{"formula": "rhombohedral CsRb4CuSb2 (cesium rubidium copper antimonide)", "sg": "R-3m", "xc": "r2SCAN+rVV10", "electrons per atom (filled shells, Cs 5p)": 6.0, "band centre from the valence band top (filled shells, Cs 5p) [eV]": -10.28, "electrons per atom (filled shells, Rb 4p)": 6.0, "band centre from the valence band top (filled shells, Rb 4p) [eV]": -12.40, "electrons per atom (filled shells, Cu 3d)": 9.8, "band centre from the valence band top (filled shells, Cu 3d) [eV]": -1.90}